{"formula": "diamond cubic Si", "case": "(B_Si + Vac_Si) complex, charge 0, spin 1/2, about Cs symmetry, nucleus: Si with 4 Si at 2.35 to 2.36 Å, 3.81 Å from the atom with the most spin, mean of 2 alike", "xc": "DD-PBE0 on HSE06 geometries", "remark": "the isotropic part lacks core polarization", "isotropic hyperfine constant a(²⁹Si) [MHz]": -26.4, "silicon-29 dipolar hyperfine coupling constant (A∥ − A_iso)/2 [MHz]": -4.42}